DFT results

| Formula | Space group | System | Functional | Distance from Ba to its farthest first-shell neighbor [Å] | Average strain perpendicular to the loading direction [%] |
|---|---|---|---|---|---|
| BaAl2Se2Te2 | Cccm | +1% uniaxial strain along [100] | r2SCAN | 3.571 | -0.259 |